DFT results

Compound & Case & Method & Remark & Quadrupole coupling C_Q of ⁶⁷Zn [MHz] & Field-gradient asymmetry η \\
\hline
amorphous InGaZnO4 of low density (5.53 g/cm³) & Zn atom (bonded to 4 O; to 5 O without the defect; 3.42 Å from the defect) at an O vacancy holding one H (charge -1; as H on metal; the missing O was bonded to 2 In, 1 Ga and 1 Zn; nearest metals Zn at 1.6 Å, In at 2.0 Å, In at 2.7 Å, Ga at 3.3 Å and Zn at 3.4 Å) & r²SCAN & such values missed their lab check; a learned potential made the glass; metals trap two of the electrons, and in HSE06 such forms are almost never as stable as charge +1; includes a lasting rearrangement of the glass; the sign means little, as η is near 1 & -20.7 & 0.90 \\